DFT results

Within PBE, the indium gallium scandium nitride In$_{2}$GaScN$_{4}$ in I$\bar{4}$ (same cell size and shape as In$_{2}$GaAlN$_{4}$) is found to have a calculated smallest direct gap of 2.057 eV.

Within PBE0@PBE, Li$_{2}$SiO$_{3}$ in Cmc2$_{1}$ (biaxially strained by -2.4% in the (001) plane) is found to have a calculated smallest direct gap of 8.422 eV.

hexagonal InGaO3 in P63/mmc was studied in PBE0, where its calculated smallest direct gap equals 4.202 eV. Experiment gives InGaO3 (β-Ga2O3 type, C2/m) a band gap of 3.3 eV (approximate).

the strontium hafnium zirconium oxide Sr$_{2}$HfZrO$_{6}$ in I4/m (biaxially strained by -1.5% in the (001) plane, cell otherwise fixed) was studied in PBE, where its calculated smallest direct gap equals 3.961 eV.

B$_{2}$NP in P3m1 was studied in r²SCAN, where its calculated smallest direct gap equals 1.162 eV.

ice VIII (H2O) in I41/amd was studied in HSE06@PBE, where its calculated smallest direct gap equals 7.538 eV. Measurements on H2O (ice, P63/mmc) find an optical gap of 7.4 eV (ultraviolet absorption edge).

Within HSEsol, Al3PAsSb in Cm (on the lattice of Ga3PAsSb) is found to have a calculated smallest direct gap of 1.520 eV.

Within HSEsol, PbSiP$_{2}$ in P3m1 (biaxially strained by +1.6% in the (0001) plane, cell otherwise fixed) is found to have a calculated smallest direct gap of 1.385 eV.